Computed values

With HSE06 hybrid DFT, we obtain for the Mg_Hf–Li_i complex in m-HfO2 (charge 0, spin 1/2, about C1 symmetry, nucleus: O with 1 Li at 2.01 Å, 2 Hf at 2.03 to 2.13 Å and 1 Mg at 2.07 Å, 2.68 Å from the atom with the most spin) (remark: this charge is never the stable one) an isotropic ¹⁷O hyperfine coupling a of -7.72 MHz, an axial ¹⁷O hyperfine coupling b (A∥ = a + 2b) of -6.34 MHz, a net spin on the atom (in its Voronoi cell) of 0.036 electrons, a net s spin on the atom (in its PAW sphere) of 0.001 electrons and a net p spin on the atom (in its PAW sphere) of 0.032 electrons.